Simulation summary

monoclinic Sc<sub>2</sub>Mn<sub>2</sub>Ga<sub>2</sub>C (C2/m); r2SCAN meta-GGA; density of electronic states g(E) within roughly 0.2 eV on either side of the Fermi level 0.475 states/eV per atom
orthorhombic BaVN<sub>3</sub> (Cmcm); GGA-PBEsol; density of electronic states g(E) within roughly 0.2 eV on either side of the Fermi level 0.237 states/eV per atom